Calculations on the As1 Cu1 O4 Pb1 (010) surface [P-1] (11.4-Å-thick slab) with r²SCAN+SOC yield an electron affinity of 3.6 eV.
Calculations on Co1 Mo1 Nb1 Ti1 [F-43m] with DFT-r2SCAN yield a density of electronic states g(E) within roughly 0.4 eV on either side of the Fermi level of 0.568 states/eV per atom and a spin polarisation of the electronic states near the Fermi level of 19.14 %.
With DFT-r2SCAN, we obtain for Cu_Pd (site 2 of 3) in As3 Ba2 Bi1 Pd4 [C222] (1 out of 12) a lattice constant a of 6.501 angstrom, a unit-cell edge length b of 6.482 angstrom, a c of 10.58 angstrom, an average distance from the dopant site to its 4 nearest neighbors of 2.564 angstrom and a per-atom volume change ΔV/V_0 of -0.333 %.
With DFT-r2SCAN, we obtain for Cs3 In2 K1 O8 Sc2 [C2/m] a formation energy from the elements of -2.3 eV atom⁻¹.